| compound | symmetry | case | theory | remark | highest Γ-point phonon frequency [cm^-1] |
|---|---|---|---|---|---|
| molybdenum monocarbide | Cmcm | - | DFT-PBEsol | without LO-TO splitting | 564 |
| Ni$_{5}$Pb | Cmmm | on the lattice of Ni5Ge | SevenNet-l3i5 (machine-learned potential) | without LO-TO splitting | 318 |